Calculated properties

In the lab, unstrained CeO2 (Fm-3m) shows a band gap of 3.2 eV (bulk). PBE+D3 gives ceria (CeO2) (Fm-3m) (+3% uniaxial strain along [111]) a calculated VBM–CBM gap of 1.87 eV.
DFT (PBE) predicts that AlTaO4 (I-4m2) (-1% biaxial strain in the (001) plane) has a calculated VBM–CBM gap of 2.33 eV.